With HSE06 ΔSCF on r2SCAN+rVV10 geometries, we obtain for a surface Zr atom (bonded to 6 O, and to Cl of the adsorbate; 1.3 Å below the adsorbate-free surface's top heavy atom; one of 2 alike) beside reacted Cl2 (split into Cl (on O) and Cl (on Zr)) on clean monoclinic ZrO2(-111) surface (at a coverage of 0.75/nm²) (remark: its lab check passed, but had no case like this; its calibration, in a metal, may not carry over; other products may be lower; less sure for a transition metal in a compound) a core-level Zr 3d5/2 binding energy (from the vacuum level of the adsorbate-free surface, calibrated to one measured line) of 186.84 eV. With CCSD(T)//PBE0-D3(BJ), we obtain for the gas-phase reaction BiMe2I → BiMe2 + I (remark: not checked against measurements) a bond dissociation enthalpy at 298 K of 219.2 kJ/mol. Calculations on the reaction SiH2OCH(CH2N(CH3)2)(CH3)* → dmap* + SiH2* on Si-terminated NiSi2(111) (dmap: 1-dimethylamino-2-propoxide) with r2SCAN+rVV10//rev-vdW-DF2 (remark: the same calculation in rev-vdW-DF2 missed its lab check) yield an activation barrier from the adsorbed reactant of 0.89 eV. Calculations on a free-standing (110) slab of cubic (Fm-3m) HfO2 with 3 cation layers (unpassivated, symmetry enforced) with LDA on r2SCAN+rVV10 geometries (remark: not checked against measurements; keeps its phase only while its symmetry is held) yield a surface energy (mean of both faces) of 2.1 J/m², an energy relative to the bulk monoclinic (P21/c) phase of 1719.7 meV per cation and a magnitude of the difference between its faces' vacuum levels of 0.00 eV. With r2SCAN meta-GGA, we obtain for P(Si) in hafnon (hafnium silicate) (remark: this charge state isn't settled) a distance from the P atom to its nearest neighbour, O (charge -3) of 1.69 Å and a displacement of the P atom from the lattice site (charge -3) of 0.90 Å. With RPBE//rev-vdW-DF2, we obtain for CO on Al-terminated theta-phase CuAl2(001) with a preadsorbed oxygen density of 10.9 × 10¹⁴ atoms/cm² (supercell area of 1.46 nm²) (remark: the same calculation in rev-vdW-DF2 missed its lab check on clean surfaces; the surface itself rearranges; the layer rearranges into a higher form than its reference, and a lower one may exist; an adsorbed state may be short-lived; the layer has a lower arrangement that the search missed; may include a further rebuilding of the surface) an adsorption energy (negative if bound) of -0.18 eV and a change in adsorption energy from the clean surface (positive if weaker) of 0.04 eV. With PBEsol on HSE06 geometries, we obtain for P on O's site in alpha-Al2O3 (R-3c) (charge 0, spin 1/2, about C2 symmetry, nucleus: O with 4 Al at 1.81 to 2.12 Å, 2.79 Å from the atom with the most spin, mean of 2 alike) an isotropic ¹⁷O hyperfine coupling a of -5.59 MHz, an axial ¹⁷O hyperfine coupling b (A∥ = a + 2b) of -1.98 MHz, a quadrupole coupling eQVzz/h of ¹⁷O of 2.09 MHz and a net spin on the atom (in its Voronoi cell) of 0.011 electrons. With RPBE//rev-vdW-DF2, we obtain for the loss of one H atom from adsorbed SiH3OH to the Mo(111) surface, leaving SiH2OH* and H* (remark: not checked against measurements) a reaction energy (each species adsorbed separately) of -1.46 eV. Calculations on AlH(CH3)2* dissociation to Al(CH3)2* + H* on the (110) face of the γ phase of TiAl, Al-terminated with harmonic transition-state theory on RPBE//rev-vdW-DF2 (remark: further bonds break past the saddle) yield a log10 of the forward rate constant in s⁻¹ (200 °C) of 12.9, a log10 of the forward rate constant in s⁻¹ (300 °C) of 13.0, a log10 of the forward rate constant in s⁻¹ (400 °C) of 13.0, a log10 of the backward rate constant in s⁻¹ (300 °C, per site at unit coverages) of 10.0 and a log10 of the reaction probability per collision from the gas (300 °C) of 0.0. Calculations on an ordered monolayer of the carboxylic acid C3H6O2 (R-COOH → RCOO* + H*, R = ethyl, H* on a surface anion) on unfunctionalized Cu2O(111) (4.84 molecules/nm², 3 per cell) with optB88-vdW on rev-vdW-DF2 geometries (remark: this kind of calculation missed its lab check; such changes were mostly too negative; a non-stoichiometric surface may be more stable; not every molecule is bonded to the surface; protons moved, so the layer isn't quite the equation's product; includes a rearrangement of the surface) yield a change in work function on coating (the step in the vacuum level, with no band bending) of -1.16 eV. Calculations on P(O) in B4 zinc oxide (charge 0, spin 1/2, about C1 symmetry, nucleus: O with 4 Zn at 1.96 to 1.98 Å, 3.3 Å from the atom with the most spin) with HSE06 hybrid DFT yield an isotropic ¹⁷O hyperfine coupling a of -11.0 MHz, an axial ¹⁷O hyperfine coupling b (A∥ = a + 2b) of -4.83 MHz, a quadrupole coupling eQVzz/h of ¹⁷O of -0.77 MHz, a field-gradient asymmetry η of 0.51, a net spin on the atom (in its Voronoi cell) of 0.028 electrons and a net s spin on the atom (in its PAW sphere) of 0.001 electrons. With r2SCAN meta-GGA, we obtain for O-vacancy defect in a sandwich of Mo(110), amorphous Al2O3 and Mo(110) (interface #1, 1.1 Å from the electrode's outermost atomic layer, first shell of 1 Al and 3 Mo, 8.9×10¹³/cm²) (remark: one site in one model) a number of Bader electrons that the electrode gains from the defect of 1.10 and a shortest distance across the vacancy, Mo-Mo of 2.65 Å. With HISS + transition-state theory with r2SCAN prefactors, we obtain for low-density amorphous InGaZnO4 (5.53 g/cm³) with an O vacancy (168-atom supercell, sample 4) (remark: a learned potential made the glass; not checked against measurements; corrected for the glass's own relaxation) a log10 of the defect's diffusivity in cm²/s (charge +2, at 100 °C) of -19.1, a log10 of the defect's diffusivity in cm²/s (charge +2, at 200 °C) of -15.0, a log10 of the defect's diffusivity in cm²/s (charge +2, at 300 °C) of -12.4 and a log10 of the defect's diffusivity in cm²/s (charge +2, at 400 °C) of -10.7. With HISS, we obtain for V_O near the a-HfO2/a-InGa3Zn2O8 interface (0.7 Å into the amorphous InGa3Zn2O8 from interface 2, total charge +1, reaction: H in the O vacancy → the vacancy + H on a nearby anion) (remark: one path at one site in one model; may include a change elsewhere in the stack; not checked against measurements) a forward barrier of 1.31 eV. With B2GP-PLYP-D3(BJ)//ωB97X-D3(BJ), we obtain for the dipolar dissociation (DD) channel e⁻ + HfO(OH)2 → O⁻ + [Hf(OH)2]⁺ + e⁻ (gas phase) (remark: not checked against measurements) a thermochemical threshold energy at 0 K of 12.12 eV. Calculations on the formation of Ir(SiH2Cl)Cl2(CO)2 from IrCl(CO)2 and SiH2Cl2 by gas-phase oxidative addition with transition-state theory with Eckart tunneling on PBE0-D3(BJ)//ωB97X-D3(BJ) (remark: the same calculation in ωB97M-V missed its lab check on rates; overstated, as the saddle lies below the reactants; may be far slower at low pressure) yield a log10 of the rate constant in cm³ molecule⁻¹ s⁻¹ (100 °C, high-pressure limit) of -10.8, a log10 of the rate constant in cm³ molecule⁻¹ s⁻¹ (200 °C, high-pressure limit) of -11.8, a log10 of the rate constant in cm³ molecule⁻¹ s⁻¹ (300 °C, high-pressure limit) of -12.5 and a log10 of the rate constant in cm³ molecule⁻¹ s⁻¹ (400 °C, high-pressure limit) of -12.9.